vacuum-separated ZrO₂ (001) slab containing 6 cation planes and constructed from the non-centrosymmetric orthorhombic structure (space group Pca2_1), bulk polarization along c, 1×2 supercell, OH⁻ on the positive termination and H⁺ on the negative one, each at a coverage of 1 per 53 Å² cell by PBEsol on r²SCAN+rVV10 geometries (remark: not checked against measurements; sensitive to the arrangement of H) -> vacuum level difference between the polar faces (positive minus negative) 1.15 eV
vacuum-separated Hf₀.₅Zr₀.₅O₂ (111) slab containing 5 cation planes and constructed from the non-centrosymmetric orthorhombic structure (space group Pca2_1), P_s along c, interleaved Hf and Zr atomic layers, each surface carrying 3 H₂O and the positive one donating 1 H⁺ to the negative one, counts per 45 Å² cell by r²SCAN+rVV10 (remark: not checked against measurements; sensitive to the arrangement of H) -> vacuum level difference between the polar faces (positive minus negative) 0.99 eV, ionisation energy minus that of the adsorbate-free film (taken from the bulk valence band edge, mean of both sides) -0.73 eV
a free-standing (011) film of 8 cation layers cut from polar orthorhombic (Pca21) HfO2, polar axis c, with 1 × (O replaced by 2 F) on each face per 37 Å² cell by r²SCAN+rVV10 (remark: not checked against measurements; it may have no barrier to the lower form; only metastable) -> vacuum level difference between the polar faces (positive minus negative) -1.32 eV